Compound  System  Theory  Remark  Ru 3d5/2 core-level binding energy relative to EF (calibrated against one experimental peak) [eV]  XPS chemical shift of Ru 3d5/2 from the substrate component [eV]  Ru 3d5/2 XPS shift due to initial-state effects, measured from the substrate's own peak [eV]  Ru 3d5/2 final-state shift vs. the substrate line [eV]
bare Ru(0001)  surface Ru atom (bonded to 9 Ru, and to In of the adsorbate; level with the adsorbate-free surface's top heavy atom; one of 3 alike) beside the adsorbed product of the step InMe3 → InMe2* + Me*, coverage 0.99 per nm²  r2SCAN ΔSCF on r2SCAN+rVV10 geometries  its lab check passed, but had no case like this; the product may have lower forms  279.65  -0.34  -0.28  -0.06